rSCAN gives InH2F (space group P4/mmm) ((001) plane strained biaxially by -1.5%) a DOS near EF (about ±0.2 eV) of 0.056 states/eV per atom. PBE gives a two-dimensional structure of VWS2Se2 a DOS near EF (about ±0.2 eV) of 0.581 states/eV per atom. r2SCAN predicts that K3ClI2 (space group P-3m1) ((11-20)-plane biaxial strain: +2.4%, cell clamped out of plane) (remark: without LO-TO splitting) has a highest optical phonon frequency at Γ of 145 1/cm. SevenNet-0 (machine-learned potential) gives Mn2MgF6 (space group P-3m1) (remark: not the ground state; without LO-TO splitting) a highest optical phonon frequency at Γ of 385 1/cm. LDA predicts that CrBC (space group R-3m) has a DOS near EF (about ±0.2 eV) of 0.691 states/eV per atom. PBEsol predicts that thortveitite-type In2Ge2O7 (space group C2/m) (under uniaxial strain of -2% in the [010] direction) has a lowest zone-center optical phonon frequency (negative if imaginary) of -51.42 1/cm, an ε∞ (isotropic average) of 3.943 and a polarization-averaged long-wavelength refractive index of 1.986. HSE06 gives YGaO3 (space group R-3c) a calculated smallest direct gap of 5.412 eV. PET-OMAD-S (machine-learned potential) gives Al5BN3Sb3 (space group Cm) (at 3 GPa) an atomic volume of 16 A^3/atom. PBE predicts that TaRe2 (space group I4/mmm) has a compression modulus of 308 GPa. PBEsol predicts that Ti2CN (space group R-3m) has an atomic volume of 10 A^3/atom. PET-OMat-S (machine-learned potential) predicts that Hf4CN2 (space group I-4m2) has a compression modulus of 218 GPa. PET-OMat-S (machine-learned potential) gives Al3P2As (space group Imm2) a Hill shear modulus of 44.05 GPa and a Young's modulus E in the Hill approximation of 111.0 GPa.